First-principles data

When In0.5Ga0.35Zn0.09Al0.06O1.45 glass is calculated with r2SCAN+rVV10 (remark: a learned potential made the glass), the electronic contribution to the dielectric constant is 4.02 and the ε(0) is 14.7.